Calculated properties

| Formula | Symmetry | Method | Remark | Magnetic moment [μB/atom] |
|---|---|---|---|---|
| AlTh2ON3 | No. 107 | r2SCAN | - | 0.0 |
| Cu5NbO4 | No. 85 | r2SCAN | - | 0.0 |
| Sb2B4O8(C2O4) | No. 15 | r2SCAN+rVV10 | - | 0.0 |
| Y2PtO5 | No. 12 | r2SCAN | - | 0.0 |
| Sr3Ca2O5 | No. 194 | r2SCAN | - | 0.0 |
| CuAuCrO5 | No. 11 | r2SCAN+U | - | 0.0 |
| SiTeS4 | No. 140 | r2SCAN+rVV10 | - | 0.0 |
| SmAlSF4 | No. 14 | r2SCAN+rVV10 | 4f moments left out | 0.0 |
| ZnRh2SiS6 | No. 12 | r2SCAN+rVV10 | - | 0.0 |
| CrTiO4 | No. 109 | r2SCAN | - | 0.3 |
| α-titanium | No. 194 | r2SCAN | - | 0.0 |
| Y2Tc2O7 | Fd-3m | r2SCAN | - | 0.0 |